Zn substituting for Hf near the a-HfO2/a-InGa3Zn2O8 interface (distance to interface 2 = 0.9 Å, in a-HfO2, O coordination number 6) was studied in HSE06 (remark: one site in one model; a metastable level; the glass itself may hold the carrier; includes a wider rearrangement of the stack; involves a charge at which the stack's own anions bond to each other; not converged with the cell's size; this method missed its lab check; includes rebonding), where its vertical charge transition level above the VBM of amorphous InGa3Zn2O8 (charge +1 → 0) equals 3.18 eV, its Franck-Condon shift in the final state of the +1 → 0 charge transition equals 2.88 eV and its mass-weighted displacement ΔQ between charge states +1 and 0 equals 26.2 amu^½ Å.